DFT results

Q: What does r2SCAN give for MnCd₂O₄ [I4₁/acd]?
A: The net magnetic moment is 0.4 μB per atom.

Task: estimate the PBEsol result for CoMnTl₂Br₆ [P3̄m1] (+2.25% equibiaxial strain in (0001), other strain components zero).
Answer: net magnetic moment 0.8 μB per atom

Q: What does WC give for CuCo [P6̄m2] ((101̄0)-plane biaxial strain: +1.6%)?
A: The net magnetic moment is 0.8 μB per atom.

Q: What does revPBE give for Co₂FeMn [Cmm2]?
A: The net magnetic moment is 1.9 μB per atom.

Q: What does PBE+U give for SnFe₂PbO₆ [R3] (uniaxially strained by -0.8% along [0001])?
A: The net magnetic moment is 0.0 μB per atom.

Task: estimate the r2SCAN result for VMoS₃Se [P3m1] ((0001)-plane biaxial strain: -3.6%).
Answer: net magnetic moment 0.2 μB per atom

Task: estimate the PBE result for RuHfSr₂O₆ [P4/mbm].
Answer: net magnetic moment 0.2 μB per atom

Task: estimate the PBEsol result for Mo₆NdTe₈ [R3̄] (in the NdMo₆Se₈ lattice).
Answer: net magnetic moment 0.2 μB per atom

Q: What does HSE06 give for VW₃Se₄Te₄ [P3m1]?
A: The net magnetic moment is 0.1 μB per atom.

When Cr2CdSe4 (spinel, Fd-3m) is measured, the saturation moment per atom is 0.849 μB (single crystal, 4.2 K, flux grown).
Task: estimate the r2SCAN result for Cr₂CdSe₄ spinel (uniaxially strained by +1% along [111]).
Answer: net magnetic moment 0.9 μB per atom

Q: What does RPBE give for Ta₂Co [Fm3̄m] (in the CoCu₂ lattice)?
A: The net magnetic moment is 0.0 μB per atom.

Task: estimate the PBEsol result for ordered FeSn₀.₅Si₀.₅ [P6̄m2] (pressurized to 9 GPa).
Answer: net magnetic moment 0.5 μB per atom

Q: What does PBEsol give for Ta₃MnLi₂O₈ [R3m] (uniaxially strained by +3% along [0001])?
A: The net magnetic moment is 0.3 μB per atom.

Task: estimate the vdW-DF-cx result for VReSe4 [P-3m1] (at 0.5 GPa).
Answer: net magnetic moment 0.1 μB per atom

Q: What does r2SCAN give for VSeO5 [Pnma] (on the lattice of SnSeO5)?
A: The net magnetic moment is 0.1 μB per atom.

Q: What does PBE+U give for Mn3O2F4 [P42/mnm]?
A: The net magnetic moment is 1.4 μB per atom.

Task: estimate the PBE result for CuPdCoFe [Pmmm] ((001)-plane biaxial strain: -3%).
Answer: net magnetic moment 1.2 μB per atom

Task: estimate the PBEsol result for FeCuSe₂ [P4̄2m].
Answer: net magnetic moment 0.0 μB per atom

Task: estimate the r2SCAN result for V₂CaSiO₆ [C2].
Answer: net magnetic moment 0.4 μB per atom

Task: estimate the r2SCAN result for RuTiSr₂O₆ [P4/mmm] (pressurized to 4.5 GPa).
Answer: net magnetic moment 0.2 μB per atom

Task: estimate the AM05 result for ZnMn₆GeC₂ [P4/mmm] (uniaxially strained by +0.5% along [001]).
Answer: net magnetic moment 0.8 μB per atom

Task: estimate the SCAN result for Zr₂FePbO₆ [P4/mmm] (in the PbCaZr₂O₆ lattice).
Answer: net magnetic moment 0.4 μB per atom

Q: What does SCAN give for Fe₂CrB₃ [Amm2]?
A: The net magnetic moment is 0.8 μB per atom.

Task: estimate the PBEsol result for ReO3-type FeF₃ [Pm3̄m] ((001)-plane biaxial strain: +0.8%).
Answer: net magnetic moment 1.2 μB per atom